Benchmark for BaBi4Ti4O15 (Cmc21)

Band gap
- calculated, r2SCAN: 3.05 eV
- calculated, HSE06: 4.11 eV
- calculated, r2SCAN+U: 3.12 eV
- measured: 3.2 eV (optical gap, orthorhombic Aurivillius, direct, UV-vis absorption)